Simulation summary

BaCa$_{2}$GeBr$_{8}$ [P2/m] | r2SCAN+rVV10 shifted to the HSE06 gap | refractive index at 589 nm (nearly perpendicular to the ab plane): 1.98 | refractive index at 589 nm (at 6° from a): 1.99 | refractive index at 589 nm (along b): 1.99
Ba4BiInO8 [Cmmm] | r2SCAN shifted to the HSE06 gap | refractive index at 589 nm (along a): 2.11 | refractive index at 589 nm (along b): 2.15 | refractive index at 589 nm (along c): 2.11
RbB3H8 [Cmcm] | r2SCAN shifted to the HSE06 gap | refractive index at 589 nm (along a): 1.58 | refractive index at 589 nm (along b): 1.63 | refractive index at 589 nm (along c): 1.66
Na4PaF10 [P4/m] | r2SCAN shifted to the HSE06 gap | refractive index at 589 nm (across c): 1.46 | refractive index at 589 nm (along c): 1.60
defect chalcopyrite ZnGa$_{2}$Te$_{4}$ [I$\bar{4}$] | r2SCAN shifted to the HSE06 gap with spin–orbit coupling | refractive index at 589 nm (across c): 3.54 | refractive index at 589 nm (along c): 3.58
CaFe$_{4}$Si$_{6}$ [I$\bar{4}$2m] | r2SCAN shifted to the HSE06 gap | refractive index at 589 nm (across c): 4.02 | refractive index at 589 nm (along c): 4.27
CsMgInF$_{6}$ [Imma] | r2SCAN shifted to the HSE06 gap | refractive index at 589 nm (along a): 1.45 | refractive index at 589 nm (along b): 1.44 | refractive index at 589 nm (along c): 1.44
MnCrO$_{4}$ [C2/m] | r2SCAN+U shifted to the HSE06 gap | refractive index at 589 nm (at 42° from a): 2.56 | refractive index at 589 nm (along b): 2.63 | refractive index at 589 nm (at 29° from c): 2.85
CsYMgSe$_{3}$ [P2$_{1}$/m] | r2SCAN+rVV10 shifted to the HSE06 gap | refractive index at 589 nm (at 31° from c): 2.18 | refractive index at 589 nm (at 52° from a): 2.28 | refractive index at 589 nm (along b): 2.28
C$_{6}$H$_{5}$Cl$_{2}$NO [P2$_{1}$/c] | r2SCAN+rVV10 shifted to the HSE06 gap | refractive index at 589 nm (along c): 1.74 | refractive index at 589 nm (along b): 1.87 | refractive index at 589 nm (perpendicular to the bc plane): 1.99
SrSnS$_{3}$ [Pnma] | r2SCAN shifted to the HSE06 gap | refractive index at 589 nm (along a): 3.22 | refractive index at 589 nm (along b): 3.00 | refractive index at 589 nm (along c): 2.77
Fr$_{2}$PdPo$_{2}$ [Immm] | r2SCAN shifted to the HSE06 gap with spin–orbit coupling | refractive index at 589 nm (along a): 2.55 | refractive index at 589 nm (along b): 2.63 | refractive index at 589 nm (along c): 2.46